{"formula": "gas-phase reaction TaCl2(NH2)3 → TaCl(NH2)3 + Cl", "xc": "a collision-limit estimate on PBE0-D3(BJ)", "remark": "not checked against measurements", "log10 of the upper-bound first-order rate constant (s⁻¹) in the high-pressure limit at 200 °C": -27.3, "log10 of the upper-bound first-order rate constant (s⁻¹) in the high-pressure limit at 300 °C": -19.5, "log10 of the upper-bound first-order rate constant (s⁻¹) in the high-pressure limit at 400 °C": -14.0}
{"formula": "the gas-phase reaction PtMe2(tmeda) → PtMe(tmeda) + Me", "case": "tmeda: tetramethylethylenediamine", "xc": "a collision-limit estimate on r2SCAN-D4//PBE0-D3(BJ)", "remark": "not checked against measurements", "log10 of the upper-bound first-order rate constant (s⁻¹) in the high-pressure limit at 200 °C": -12.9, "log10 of the upper-bound first-order rate constant (s⁻¹) in the high-pressure limit at 300 °C": -7.3, "log10 of the upper-bound first-order rate constant (s⁻¹) in the high-pressure limit at 400 °C": -3.3}
{"formula": "the gas-phase reaction ZrBr(OMe)3 → ZrBr(OMe)2 + OMe", "xc": "a collision-limit estimate on CCSD(T)//PBE0-D3(BJ)", "remark": "not checked against measurements", "log10 of the upper-bound first-order rate constant (s⁻¹) in the high-pressure limit at 200 °C": -33.5, "log10 of the upper-bound first-order rate constant (s⁻¹) in the high-pressure limit at 300 °C": -24.2, "log10 of the upper-bound first-order rate constant (s⁻¹) in the high-pressure limit at 400 °C": -17.7}
{"formula": "gas-phase reaction Hf(NMe2)3(OSiMe3) → Hf(NMe2)3 + OSiMe3", "xc": "a collision-limit estimate on ωB97M(2)//PBE0-D3(BJ)", "remark": "not checked against measurements", "log10 of the upper-bound first-order rate constant (s⁻¹) in the high-pressure limit at 200 °C": -46.2, "log10 of the upper-bound first-order rate constant (s⁻¹) in the high-pressure limit at 300 °C": -34.7, "log10 of the upper-bound first-order rate constant (s⁻¹) in the high-pressure limit at 400 °C": -26.6}
{"formula": "gas-phase reaction GeH3(NEtMe) → GeH2(NEtMe) + H", "xc": "a collision-limit estimate on ωB97M-V//PBE0-D3(BJ)", "remark": "not checked against measurements", "log10 of the upper-bound first-order rate constant (s⁻¹) in the high-pressure limit at 200 °C": -19.5, "log10 of the upper-bound first-order rate constant (s⁻¹) in the high-pressure limit at 300 °C": -13.2, "log10 of the upper-bound first-order rate constant (s⁻¹) in the high-pressure limit at 400 °C": -8.7}
{"formula": "gas-phase reaction TaF(OH)4 → TaF(OH)3 + OH", "xc": "a collision-limit estimate on ωB97M(2)//PBE0-D3(BJ)", "remark": "not checked against measurements", "log10 of the upper-bound first-order rate constant (s⁻¹) in the high-pressure limit at 200 °C": -34.1, "log10 of the upper-bound first-order rate constant (s⁻¹) in the high-pressure limit at 300 °C": -24.7, "log10 of the upper-bound first-order rate constant (s⁻¹) in the high-pressure limit at 400 °C": -18.1}
{"formula": "gas-phase reaction Sb(OH)2 → Sb(OH) + OH", "xc": "a collision-limit estimate on ωB97M(2)//PBE0-D3(BJ)", "remark": "not checked against measurements", "log10 of the upper-bound first-order rate constant (s⁻¹) in the high-pressure limit at 200 °C": -20.5, "log10 of the upper-bound first-order rate constant (s⁻¹) in the high-pressure limit at 300 °C": -14.0, "log10 of the upper-bound first-order rate constant (s⁻¹) in the high-pressure limit at 400 °C": -9.5}
{"formula": "gas-phase reaction Si(CH2SiMe3)(OMe)3 → Si(OMe)3 + CH2SiMe3", "xc": "a collision-limit estimate on ωB97M(2)//PBE0-D3(BJ)", "remark": "not checked against measurements", "log10 of the upper-bound first-order rate constant (s⁻¹) in the high-pressure limit at 200 °C": -25.2, "log10 of the upper-bound first-order rate constant (s⁻¹) in the high-pressure limit at 300 °C": -17.2, "log10 of the upper-bound first-order rate constant (s⁻¹) in the high-pressure limit at 400 °C": -11.5}
{"formula": "gas-phase reaction ZrPhCl3 → ZrCl3 + Ph", "xc": "a collision-limit estimate on ωB97M-V//PBE0-D3(BJ)", "remark": "not checked against measurements", "log10 of the upper-bound first-order rate constant (s⁻¹) in the high-pressure limit at 200 °C": -18.0, "log10 of the upper-bound first-order rate constant (s⁻¹) in the high-pressure limit at 300 °C": -11.6, "log10 of the upper-bound first-order rate constant (s⁻¹) in the high-pressure limit at 400 °C": -7.1}
{"formula": "the gas-phase reaction HfPhCl3 → HfCl3 + Ph", "xc": "a collision-limit estimate on PBE0-D3(BJ)", "remark": "not checked against measurements", "log10 of the upper-bound first-order rate constant (s⁻¹) in the high-pressure limit at 200 °C": -20.6, "log10 of the upper-bound first-order rate constant (s⁻¹) in the high-pressure limit at 300 °C": -13.8, "log10 of the upper-bound first-order rate constant (s⁻¹) in the high-pressure limit at 400 °C": -9.0}
{"formula": "gas-phase reaction MoO2(Me-amd)2 → MoO(Me-amd)2 + O", "case": "Me-amd: N,N'-dimethylacetamidinato", "xc": "a collision-limit estimate on ωB97M(2)//PBE0-D3(BJ)", "remark": "not checked against measurements", "log10 of the upper-bound first-order rate constant (s⁻¹) in the high-pressure limit at 200 °C": -39.0, "log10 of the upper-bound first-order rate constant (s⁻¹) in the high-pressure limit at 300 °C": -29.3, "log10 of the upper-bound first-order rate constant (s⁻¹) in the high-pressure limit at 400 °C": -22.5}
{"formula": "gas-phase reaction Nb(iBu)F4 → NbF4 + iBu", "xc": "a collision-limit estimate on ωB97M(2)//PBE0-D3(BJ)", "remark": "not checked against measurements", "log10 of the upper-bound first-order rate constant (s⁻¹) in the high-pressure limit at 200 °C": -5.4, "log10 of the upper-bound first-order rate constant (s⁻¹) in the high-pressure limit at 300 °C": -1.0, "log10 of the upper-bound first-order rate constant (s⁻¹) in the high-pressure limit at 400 °C": 2.1}
{"formula": "the gas-phase reaction Si(iBu)Cl3 → SiCl3 + iBu", "xc": "a collision-limit estimate on ωB97M(2)//PBE0-D3(BJ)", "remark": "not checked against measurements", "log10 of the upper-bound first-order rate constant (s⁻¹) in the high-pressure limit at 200 °C": -22.8, "log10 of the upper-bound first-order rate constant (s⁻¹) in the high-pressure limit at 300 °C": -15.3, "log10 of the upper-bound first-order rate constant (s⁻¹) in the high-pressure limit at 400 °C": -10.0}
{"formula": "gas-phase reaction BH2(OiPr) → BH2 + OiPr", "xc": "a collision-limit estimate on r2SCAN-D4//PBE0-D3(BJ)", "remark": "not checked against measurements", "log10 of the upper-bound first-order rate constant (s⁻¹) in the high-pressure limit at 200 °C": -43.1, "log10 of the upper-bound first-order rate constant (s⁻¹) in the high-pressure limit at 300 °C": -32.3, "log10 of the upper-bound first-order rate constant (s⁻¹) in the high-pressure limit at 400 °C": -24.6}
{"formula": "gas-phase reaction ReBr(CO)5 → Re(CO)5 + Br", "xc": "a collision-limit estimate on r2SCAN-D4//PBE0-D3(BJ)", "remark": "not checked against measurements", "log10 of the upper-bound first-order rate constant (s⁻¹) in the high-pressure limit at 200 °C": -15.6, "log10 of the upper-bound first-order rate constant (s⁻¹) in the high-pressure limit at 300 °C": -9.9, "log10 of the upper-bound first-order rate constant (s⁻¹) in the high-pressure limit at 400 °C": -5.9}
{"formula": "gas-phase reaction GaEt3(PH3) → GaEt3 + PH3", "xc": "a collision-limit estimate on ωB97M-V//PBE0-D3(BJ)", "remark": "not checked against measurements; at the collision or kT/h limit", "log10 of the upper-bound first-order rate constant (s⁻¹) in the high-pressure limit at 200 °C": 13.0}
{"formula": "the gas-phase reaction In(OEt) → In + OEt", "xc": "a collision-limit estimate on CCSD(T)//PBE0-D3(BJ)", "remark": "not checked against measurements; spin-orbit coupling is treated only roughly", "log10 of the upper-bound first-order rate constant (s⁻¹) in the high-pressure limit at 200 °C": -20.8, "log10 of the upper-bound first-order rate constant (s⁻¹) in the high-pressure limit at 300 °C": -14.2, "log10 of the upper-bound first-order rate constant (s⁻¹) in the high-pressure limit at 400 °C": -9.6}
{"formula": "gas-phase reaction TeH(SH) → TeH + SH", "xc": "a collision-limit estimate on PBE0-D3(BJ)", "remark": "not checked against measurements; spin-orbit coupling is treated only roughly", "log10 of the upper-bound first-order rate constant (s⁻¹) in the high-pressure limit at 200 °C": -7.6, "log10 of the upper-bound first-order rate constant (s⁻¹) in the high-pressure limit at 300 °C": -3.5, "log10 of the upper-bound first-order rate constant (s⁻¹) in the high-pressure limit at 400 °C": -0.6}
{"formula": "gas-phase reaction Ti(OH)4 → Ti(OH)3 + OH", "xc": "a collision-limit estimate on CCSD(T)//PBE0-D3(BJ)", "remark": "not checked against measurements", "log10 of the upper-bound first-order rate constant (s⁻¹) in the high-pressure limit at 200 °C": -30.4, "log10 of the upper-bound first-order rate constant (s⁻¹) in the high-pressure limit at 300 °C": -22.0, "log10 of the upper-bound first-order rate constant (s⁻¹) in the high-pressure limit at 400 °C": -16.1}
{"formula": "gas-phase reaction Ru(CO)4(SMe2) → Ru(CO)4 + Me2S", "xc": "a collision-limit estimate on r2SCAN-D4//PBE0-D3(BJ)", "remark": "not checked against measurements", "log10 of the upper-bound first-order rate constant (s⁻¹) in the high-pressure limit at 200 °C": 5.7, "log10 of the upper-bound first-order rate constant (s⁻¹) in the high-pressure limit at 300 °C": 8.0, "log10 of the upper-bound first-order rate constant (s⁻¹) in the high-pressure limit at 400 °C": 9.6}
{"formula": "gas-phase reaction Pt(dmap)2 → Pt(dmap) + dmap", "case": "dmap: 1-dimethylamino-2-propoxo", "xc": "a collision-limit estimate on r2SCAN-D4//PBE0-D3(BJ)", "remark": "not checked against measurements", "log10 of the upper-bound first-order rate constant (s⁻¹) in the high-pressure limit at 200 °C": -30.6, "log10 of the upper-bound first-order rate constant (s⁻¹) in the high-pressure limit at 300 °C": -21.3, "log10 of the upper-bound first-order rate constant (s⁻¹) in the high-pressure limit at 400 °C": -14.7}
{"formula": "gas-phase reaction Sb(iBu)Cl2 → SbCl2 + iBu", "xc": "a collision-limit estimate on ωB97M(2)//PBE0-D3(BJ)", "remark": "not checked against measurements", "log10 of the upper-bound first-order rate constant (s⁻¹) in the high-pressure limit at 200 °C": -7.6, "log10 of the upper-bound first-order rate constant (s⁻¹) in the high-pressure limit at 300 °C": -2.8, "log10 of the upper-bound first-order rate constant (s⁻¹) in the high-pressure limit at 400 °C": 0.6}
{"formula": "gas-phase reaction IrCp(CO)(NMe3) → IrCp(CO) + NMe3", "xc": "a collision-limit estimate on ωB97M(2)//PBE0-D3(BJ)", "remark": "not checked against measurements; a ground state's spin is unsure", "log10 of the upper-bound first-order rate constant (s⁻¹) in the high-pressure limit at 200 °C": -1.1, "log10 of the upper-bound first-order rate constant (s⁻¹) in the high-pressure limit at 300 °C": 2.5, "log10 of the upper-bound first-order rate constant (s⁻¹) in the high-pressure limit at 400 °C": 5.0}
{"formula": "gas-phase reaction WO2Br2 → WOBr2 + O", "xc": "a collision-limit estimate on CCSD(T)//PBE0-D3(BJ)", "remark": "not checked against measurements; a ground state's spin is unsure", "log10 of the upper-bound first-order rate constant (s⁻¹) in the high-pressure limit at 200 °C": -56.7, "log10 of the upper-bound first-order rate constant (s⁻¹) in the high-pressure limit at 300 °C": -43.6, "log10 of the upper-bound first-order rate constant (s⁻¹) in the high-pressure limit at 400 °C": -34.5}